Computed values

We ran PBEsol on r2SCAN geometries on Os substituting for Nb at the unstable stacking fault for 1/2[1-11] slip on (110) in Nb [Im-3m, #229] (remark: not checked against measurements) and found that its E_seg at the site nearest the fault plane, negative for binding is 0.383 eV and its ΔE_seg (most favorable site near the fault, negative = segregation favored) is 0.010 eV.

We ran RPBE on rescaled r2SCAN geometries (VASP) on Se_Au at the (111) intrinsic stacking fault in Au [Fm-3m, #225] (remark: not checked against measurements) and found that its E_seg at the site nearest the fault plane, negative for binding is -0.082 eV.

We ran rev-vdW-DF2 on Cl replacing one Ni atom in the topmost atomic layer of the Ni-terminated (100) surface of δ-Ni2Si (lattice parameters b < a < c, Cl moves off the lattice site on relaxation) (remark: this method missed its lab check on pure metals; metastable, as the impurity lies lower away from the site; reference state: metastable, as a structure with a displaced host atom lies lower) and found that its ΔE_seg (this site minus the equivalent site at 4.4 Å depth) is -5.36 eV.

When Zr_Pt at the (111) CTB in Pt [Fm-3m, #225] is calculated with RPBE on r2SCAN geometries (remark: not checked against measurements), the E_seg at the site nearest the fault plane, negative for binding is -0.043 eV and the ΔE_seg (most favorable site near the fault, negative = segregation favored) is -0.097 eV.